Computed values

[r2SCAN+rVV10 on rev-vdW-DF2 geometries] bare monoclinic HfO2(-111), ordered monolayer of the carboxylic acid C19H38O2 (R-COOH → RCOO* + H*, R = octadecyl, H* on a surface anion), 4.58 molecules per nm², 2 per cell (remark: not checked against measurements): energy change per molecule on reaction of the gas with the uncoated surface (negative if energy is released) = -3.76 eV